Computed values

According to DFT-PBE, ZrSi2O6 (C2) (-2% uniaxial strain along [100]) has an average volume per atom of 16 Å^3/atom.